First-principles data

formula  space group  system  functional  remark  result
ordered Cd0.2Zn0.8S  P3m1  hole-type charge carriers  HSE06 + SOC  -  maximum PF/τ at 900 K with a Seebeck coefficient of at least 100 μV/K in magnitude 15 ×10¹⁰ W/(m K² s)
CaNa2P4O12  P4/nbm  hole-type charge carriers  HSE06 + SOC  -  highest power factor normalised by the relaxation time at 900 K 11 ×10¹⁰ W/(m K² s)
Bi6GeTe10  R-3m  hole-type charge carriers  r2SCAN + SOC  The undoped crystal's own electrons and holes change the coefficient by 10 μV/K or more up to 10¹⁹ per cm³ at 300 K, up to 10²⁰ at 600 K and up to 10²⁰ at 900 K, and the second set's often at heavier doping and lower temperature too. Those values, of which some even have their sign reversed, hang on the gap, and on giving electrons and holes the same relaxation time. r2SCAN usually makes a gap too narrow. HSE06 gives these bands a gap of 0.02 eV  highest power factor normalised by the relaxation time at 300 K 13 ×10¹⁰ W/(m K² s)
SrLu2O4  Cmcm  holes  HSE06 + SOC  -  highest power factor normalised by the relaxation time at 300 K 11 ×10¹⁰ W/(m K² s); highest power factor normalised by the relaxation time at 600 K 24 ×10¹⁰ W/(m K² s); highest power factor normalised by the relaxation time at 900 K 34 ×10¹⁰ W/(m K² s)
Sn5TeS4  C2/m  electrons  r2SCAN + SOC  The undoped crystal's own electrons and holes change the coefficient by 10 μV/K or more up to 10¹⁹ per cm³ at 300 K, up to 10²⁰ at 600 K and up to 10²⁰ at 900 K, and the second set's often at heavier doping and lower temperature too. Those values, of which some even have their sign reversed, hang on the gap, and on giving electrons and holes the same relaxation time. r2SCAN can close a real gap. HSE06 gives these bands no gap  maximum PF/τ at 600 K with a Seebeck coefficient of at least 100 μV/K in magnitude 41 ×10¹⁰ W/(m K² s)
AgBSe2  I-42d  electrons  HSE06 + SOC  -  highest power factor normalised by the relaxation time at 300 K 9.1 ×10¹⁰ W/(m K² s); highest power factor normalised by the relaxation time at 600 K 35 ×10¹⁰ W/(m K² s); highest power factor normalised by the relaxation time at 900 K 64 ×10¹⁰ W/(m K² s)
V2Ba2O7  P-1  hole-type charge carriers  HSE06 + SOC  The holes are so heavy that they may hop rather than move in bands, which the calculation assumes  highest power factor normalised by the relaxation time at 300 K 2.3 ×10¹⁰ W/(m K² s); highest power factor normalised by the relaxation time at 600 K 2.3 ×10¹⁰ W/(m K² s); highest power factor normalised by the relaxation time at 900 K 2.3 ×10¹⁰ W/(m K² s)
Ba5Ta2O11  C2/c  hole-type charge carriers  r2SCAN + SOC  -  highest power factor normalised by the relaxation time at 300 K 5.3 ×10¹⁰ W/(m K² s); highest power factor normalised by the relaxation time at 600 K 6.5 ×10¹⁰ W/(m K² s); highest power factor normalised by the relaxation time at 900 K 5.7 ×10¹⁰ W/(m K² s)
In4CdP4Se  R3m  hole-type charge carriers  r2SCAN + SOC  The undoped crystal's own electrons and holes change the coefficient by 10 μV/K or more up to 10¹⁸ per cm³ at 900 K, and the second set's often at heavier doping and lower temperature too. Those values hang on the gap, and on giving electrons and holes the same relaxation time. r2SCAN usually makes a gap too narrow. HSE06 gives these bands a gap of 1.24 eV  maximum PF/τ at 300 K with a Seebeck coefficient of at least 100 μV/K in magnitude 5.2 ×10¹⁰ W/(m K² s)
Cr2ThB6  Immm  hole-type charge carriers  HSE06 + SOC  -  highest power factor normalised by the relaxation time at 300 K 0.59 ×10¹⁰ W/(m K² s); highest power factor normalised by the relaxation time at 600 K 2.9 ×10¹⁰ W/(m K² s); highest power factor normalised by the relaxation time at 900 K 4.9 ×10¹⁰ W/(m K² s)
Sr5Bi2Te2S6  P-3m1  electrons  r2SCAN + SOC  The undoped crystal's own electrons and holes change the coefficient by 10 μV/K or more up to 10¹⁸ per cm³ at 600 K and up to 10¹⁸ at 900 K, and the second set's often at heavier doping and lower temperature too. Those values hang on the gap, and on giving electrons and holes the same relaxation time. r2SCAN usually makes a gap too narrow. HSE06 gives these bands a gap of 0.61 eV  maximum PF/τ at 900 K with a Seebeck coefficient of at least 100 μV/K in magnitude 5.3 ×10¹⁰ W/(m K² s)
Ba3Te4O11  P-1  negative charge carriers (e⁻)  r2SCAN + SOC  -  highest power factor normalised by the relaxation time at 900 K 5.1 ×10¹⁰ W/(m K² s)
BiAsTeSe2  R3m  negative charge carriers (e⁻)  r2SCAN + SOC  The undoped crystal's own electrons and holes change the coefficient by 10 μV/K or more up to 10¹⁹ per cm³ at 600 K and up to 10¹⁹ at 900 K, and the second set's often at heavier doping and lower temperature too. Those values hang on the gap, and on giving electrons and holes the same relaxation time. r2SCAN usually makes a gap too narrow. HSE06 gives these bands a gap of 0.24 eV  maximum PF/τ at 900 K with a Seebeck coefficient of at least 100 μV/K in magnitude 32 ×10¹⁰ W/(m K² s)
Ba3Ga2N4  Pnna  holes  r2SCAN + SOC  -  highest power factor normalised by the relaxation time at 600 K 14 ×10¹⁰ W/(m K² s); highest power factor normalised by the relaxation time at 900 K 16 ×10¹⁰ W/(m K² s)
Sn2Sb2Te4S  P-3m1  hole-type charge carriers  HSE06 + SOC  -  highest power factor normalised by the relaxation time at 300 K 19 ×10¹⁰ W/(m K² s); highest power factor normalised by the relaxation time at 600 K 55 ×10¹⁰ W/(m K² s); highest power factor normalised by the relaxation time at 900 K 81 ×10¹⁰ W/(m K² s)
MgS  R3m  hole-type charge carriers  HSE06 + SOC  -  highest power factor normalised by the relaxation time at 300 K 11 ×10¹⁰ W/(m K² s); highest power factor normalised by the relaxation time at 600 K 32 ×10¹⁰ W/(m K² s); highest power factor normalised by the relaxation time at 900 K 51 ×10¹⁰ W/(m K² s)
PtGeS3  C2/m  negative charge carriers (e⁻)  r2SCAN + SOC  -  highest power factor normalised by the relaxation time at 600 K 30 ×10¹⁰ W/(m K² s); highest power factor normalised by the relaxation time at 900 K 48 ×10¹⁰ W/(m K² s)
Cu2AgSbS4  I-42m  hole-type charge carriers  HSE06 + SOC  -  maximum PF/τ at 300 K with a Seebeck coefficient of at least 100 μV/K in magnitude 12 ×10¹⁰ W/(m K² s)
MgBi2Te4  R-3m  hole-type charge carriers  HSE06 + SOC  -  highest power factor normalised by the relaxation time at 600 K 36 ×10¹⁰ W/(m K² s); highest power factor normalised by the relaxation time at 900 K 59 ×10¹⁰ W/(m K² s)
monoclinic WY2O6  -  hole-type charge carriers  HSE06 + SOC  The holes are so heavy that they may hop rather than move in bands, which the calculation assumes  highest power factor normalised by the relaxation time at 300 K 12 ×10¹⁰ W/(m K² s); highest power factor normalised by the relaxation time at 600 K 15 ×10¹⁰ W/(m K² s); highest power factor normalised by the relaxation time at 900 K 15 ×10¹⁰ W/(m K² s)
HfY2O5  Cmcm  hole-type charge carriers  HSE06 + SOC  -  highest power factor normalised by the relaxation time at 600 K 27 ×10¹⁰ W/(m K² s); highest power factor normalised by the relaxation time at 900 K 33 ×10¹⁰ W/(m K² s)
GaAlTe2  P-6m2  holes  r2SCAN + SOC  The undoped crystal's own electrons and holes change the coefficient by 10 μV/K or more up to 10¹⁸ per cm³ at 900 K, and the second set's often at heavier doping and lower temperature too. Those values hang on the gap, and on giving electrons and holes the same relaxation time. r2SCAN usually makes a gap too narrow. HSE06 gives these bands a gap of 1.10 eV  highest power factor normalised by the relaxation time at 900 K 16 ×10¹⁰ W/(m K² s)
hexagonal delafossite ScCuO2  -  negative charge carriers (e⁻)  r2SCAN + SOC  -  highest power factor normalised by the relaxation time at 300 K 16 ×10¹⁰ W/(m K² s)
BaAlBO3F2  P-62c  negative charge carriers (e⁻)  r2SCAN + SOC  -  maximum PF/τ at 900 K with a Seebeck coefficient of at least 100 μV/K in magnitude 14 ×10¹⁰ W/(m K² s)
ZnSrSb2  Pnma  hole-type charge carriers  r2SCAN + SOC  The undoped crystal's own electrons and holes change the coefficient by 10 μV/K or more up to 10²⁰ per cm³ at 300 K, up to 10²⁰ at 600 K and up to 10²¹ at 900 K, and the second set's often at heavier doping and lower temperature too. Those values, of which some even have their sign reversed, hang on the overlap, and on giving electrons and holes the same relaxation time. r2SCAN can close a real gap  maximum PF/τ at 600 K with a Seebeck coefficient of at least 100 μV/K in magnitude 26 ×10¹⁰ W/(m K² s)
Be(H2PO2)2  P41212  electrons  r2SCAN + SOC  -  highest power factor normalised by the relaxation time at 300 K 9.3 ×10¹⁰ W/(m K² s); highest power factor normalised by the relaxation time at 600 K 11 ×10¹⁰ W/(m K² s); highest power factor normalised by the relaxation time at 900 K 11 ×10¹⁰ W/(m K² s)
nevskite (BiSe)  -  hole-type charge carriers  HSE06 + SOC  -  highest power factor normalised by the relaxation time at 300 K 4.5 ×10¹⁰ W/(m K² s); highest power factor normalised by the relaxation time at 600 K 4.3 ×10¹⁰ W/(m K² s); highest power factor normalised by the relaxation time at 900 K 2.8 ×10¹⁰ W/(m K² s)
pseudowollastonite-type BaGeO3  -  hole-type charge carriers  HSE06 + SOC  The holes are so heavy that they may hop rather than move in bands, which the calculation assumes  highest power factor normalised by the relaxation time at 300 K 4.7 ×10¹⁰ W/(m K² s)
C8H4K2O4  P21/c  hole-type charge carriers  r2SCAN + SOC  The holes are so heavy that they may hop rather than move in bands, which the calculation assumes  highest power factor normalised by the relaxation time at 300 K 7.5 ×10¹⁰ W/(m K² s); highest power factor normalised by the relaxation time at 600 K 8.3 ×10¹⁰ W/(m K² s); highest power factor normalised by the relaxation time at 900 K 8.4 ×10¹⁰ W/(m K² s)
AlTe  P63/mmc  holes  r2SCAN + SOC  The undoped crystal's own electrons and holes change the coefficient by 10 μV/K or more up to 10¹⁸ per cm³ at 900 K, and the second set's often at heavier doping and lower temperature too. Those values hang on the gap, and on giving electrons and holes the same relaxation time. r2SCAN usually makes a gap too narrow. HSE06 gives these bands a gap of 1.38 eV  highest power factor normalised by the relaxation time at 600 K 12 ×10¹⁰ W/(m K² s)
ordered Bi2Te1.5Se1.5  Cm  negative charge carriers (e⁻)  r2SCAN + SOC  The undoped crystal's own electrons and holes change the coefficient by 10 μV/K or more up to 10¹⁸ per cm³ at 300 K, up to 10¹⁹ at 600 K and up to 10²⁰ at 900 K, and the second set's often at heavier doping and lower temperature too. Those values hang on the gap, and on giving electrons and holes the same relaxation time. r2SCAN usually makes a gap too narrow. HSE06 gives these bands a gap of 0.21 eV  highest power factor normalised by the relaxation time at 900 K 19 ×10¹⁰ W/(m K² s)
NbNaSe2  P63/mmc  hole-type charge carriers  r2SCAN + SOC  The undoped crystal's own electrons and holes change the coefficient by 10 μV/K or more up to 10¹⁸ per cm³ at 600 K and up to 10¹⁹ at 900 K, and the second set's often at heavier doping and lower temperature too. Those values hang on the gap, and on giving electrons and holes the same relaxation time. r2SCAN usually makes a gap too narrow. HSE06 gives these bands a gap of 0.97 eV  maximum PF/τ at 600 K with a Seebeck coefficient of at least 100 μV/K in magnitude 24 ×10¹⁰ W/(m K² s)